First-principles data

tetragonal Sr₂Ir₂AlSi (space group P4mm), (001) biaxial strain, ε = -3% by r²SCAN => lowest ω_opt(Γ) (< 0 if imaginary) 97.63 1/cm